First-principles data

With r2SCAN, we obtain for orthorhombic Fe5B2 (Cmmm) a largest atom-resolved magnetic moment of 2.83 Bohr magnetons, a saturation magnetisation μ_0M_s of 2.09 T, an absolute value of the spin polarization at E_F of 10 % and a FM stabilisation energy against the most favourable competing order of 33 meV per magnetic atom.